Calculated properties

Task: estimate the r²SCAN+rVV10 result for BaGaBi2 [I4/mmm].
Answer: shear modulus 11 GPa and Young's modulus 30 GPa

Q: What does r2SCAN meta-GGA give for Ti3InO [Pm-3m]?
A: The shear modulus is 82 GPa and the Young's modulus is 206 GPa.

Task: estimate the r2SCAN meta-GGA result for La6MoO12 [R-3].
Answer: shear modulus 54 GPa and Young's modulus 141 GPa

Task: estimate the r2SCAN meta-GGA result for Ba3(CO3)Cl4 [Pnma].
Answer: shear modulus 16 GPa and Young's modulus 41 GPa